Simulation summary

1. clean Ru(0001) surface, C atom (in CH3; bonded to 3 H, and to 3 Ru of the surface) of the adsorbed product of the step SiMe3* → SiMe2* + Me* (earlier: SiMe3(NMe2) dissociates at its bond to NMe2), coverage 0.99 per nm²: RPBE ΔSCF on r2SCAN+rVV10 geometries (remark: not checked against measurements; the product may have lower forms) C 1s core-level shift vs. C bound to 3 H and Si in gas-phase DMATMS after adding the work function of the adsorbate-free surface -0.57 eV
2. a-SiO₂ (4.1 OH/nm²), C atom (in C8H11O2Si; bonded to H and 2 C; one of 5 alike) of the adsorbed product of the step O-H* + SiPh(OMe)3 → O-SiPh(OMe)2* + MeOH, coverage 0.69 per nm²: r2SCAN ΔSCF on r2SCAN+rVV10 geometries (remark: not checked against measurements; one small patch, and a learned potential made the glass; the surface is metastable, as it has a lower form; the product may have lower forms) core-level C 1s binding-energy shift (relative to C bonded to H and 2 C in gaseous SiPh(OMe)3, 1.39 and 1.40 Å from its heavy neighbours) -0.26 eV, initial-state part of the C 1s shift (relative to C bonded to H and 2 C in gaseous SiPh(OMe)3, 1.39 and 1.40 Å from its heavy neighbours) 0.35 eV, final-state (screening) part of the C 1s shift (relative to C bonded to H and 2 C in gaseous SiPh(OMe)3, 1.39 and 1.40 Å from its heavy neighbours) -0.61 eV
3. fluorine-passivated Si(100)-2×1 surface with a single F on every dimer atom, C atom (in CO; bonded to O, and to 2 Si of the surface) of reacted CO (inserted into a surface Si-Si bond), coverage 0.85 per nm²: r2SCAN ΔSCF on r2SCAN+rVV10 geometries (remark: not checked against measurements; other products may be lower; less sure, as electrons probably drifted into a level that the hole pulls down) C 1s binding energy shift relative to C bonded to O in gas-phase CO -4.69 eV, final-state contribution to the C 1s core-level shift relative to C bonded to O in gas-phase CO -5.52 eV
4. hydroxylated α-Al₂O₃(0001) slab carrying 15.3 bridging OH groups per square nanometer of surface, C atom (in C9H24HfN3; bonded to 3 H and C; one of 3 alike) of the adsorbed product of the step O-H* + Hf(NEtMe)4 → O-Hf(NEtMe)3* + HNEtMe, coverage 0.73 per nm²: r2SCAN ΔSCF on r2SCAN+rVV10 geometries (remark: not checked against measurements; the product may have lower forms) C 1s core-level shift vs. C bound to 3 H and another C in gas-phase TEMAH -1.43 eV, initial-state part of the C 1s shift (relative to C bonded to 3 H and C in gaseous Hf(NEtMe)4) -0.64 eV, final-state (screening) part of the C 1s shift (relative to C bonded to 3 H and C in gaseous Hf(NEtMe)4) -0.79 eV
5. clean Mo(110) surface, C atom (in C8H13Pt; bonded to 3 H and Pt) of the adsorbed product of the step Pt(MeCp)Me3 → Pt(MeCp)Me2* + Me*, coverage 0.89 per nm²: PBEsol ΔSCF on r2SCAN+rVV10 geometries (remark: not checked against measurements; the product may have lower forms; a charge-transfer final state, so the main line may lie higher) C 1s binding energy shift relative to C bonded to 3 H and Pt in gas-phase MeCpPtMe3, with the work function of the adsorbate-free surface added -1.11 eV
6. a-InGaZnO₄ (6.9 OH/nm²), C atom (in C4H10Al; bonded to 3 H and C; C-C 1.54 Å) of reacted AlEt3 (split into C4H10Al (on O) and C2H5 (on Ga)), coverage 0.86 per nm²: r2SCAN ΔSCF on r2SCAN+rVV10 geometries (remark: not checked against measurements; one small patch, and a learned potential made the glass; the surface is metastable, as it has a lower form; other products may be lower) C 1s core-level shift (CLS) referenced to the C atom with 3 H and one C as neighbors in an isolated triethylaluminum (TEA) molecule -0.46 eV, initial-state part of the C 1s shift (relative to C bonded to 3 H and C in gaseous AlEt3) 0.76 eV, final-state (screening) part of the C 1s shift (relative to C bonded to 3 H and C in gaseous AlEt3) -1.22 eV
7. hydroxylated (-111) surface of monoclinic HfO₂ with 2.3 terminal and 2.3 bridging OH groups per nm², C atom (bonded to H and 2 C; one of 5 alike) of intact adsorbed aniline, coverage 0.76 per nm²: HSE06 ΔSCF on r2SCAN+rVV10 geometries (remark: not checked against measurements) core-level C 1s binding-energy shift (relative to C bonded to H and 2 C in gaseous aniline, 1.39 and 1.40 Å from its heavy neighbours) 0.03 eV
8. bare (0001) β-Si₃N₄, C atom (in C4H11NSi; bonded to 3 H and N; C-N 1.51 Å) of reacted SiMe3(NMe2) (split into C4H11NSi (on N and Si), H (on N) and CH3 (on Si)), coverage 0.67 per nm²: r2SCAN ΔSCF on r2SCAN+rVV10 geometries (remark: not checked against measurements; the surface is metastable, as it has a lower form; other products may be lower) C 1s CLS (reference: C bonded to 3 H and 1 N in gaseous TMSDMA) 0.65 eV, initial-state contribution to ΔE_B(C 1s), referenced to the C site with one N and 3 H neighbors in (CH3)3SiN(CH3)2(g) 1.95 eV, core-hole screening contribution to the C 1s BE shift with respect to C bonded to 3 H and one N in the free Me3SiNMe2 molecule -1.30 eV
9. clean Ir(111) surface, C atom (bonded to H and 2 C, and to Ir of the surface) of intact adsorbed (1,3-cyclohexadiene)(methylcyclopentadienyl)iridium, coverage 0.98 per nm²: PBEsol ΔSCF on r2SCAN+rVV10 geometries (remark: not checked against measurements; partly dissociated, with a bond stretched by over 18%) core-level C 1s binding-energy shift (relative to C bonded to H, 2 C and Ir in gaseous Ir(MeCp)(chd), 1.42, 1.43 and 2.27 Å from its heavy neighbours, after adding the adsorbate-free surface's work function) -0.52 eV
10. clean AlN(10-10), C atom (in C2H3O2; bonded to 2 O and C) of reacted acetic acid (split into C2H3O2 (on Al) and H (on N)), coverage 1.08 per nm²: r2SCAN ΔSCF on r2SCAN+rVV10 geometries (remark: not checked against measurements; other products may be lower; less sure, as electrons probably drifted into a level that the hole pulls down) C 1s binding energy minus that of C bonded to 2 O and C in gaseous AcOH -1.24 eV, C 1s BE shift due to final-state effects (ref. C bound to 2 O and C in AcOH vapour) -2.43 eV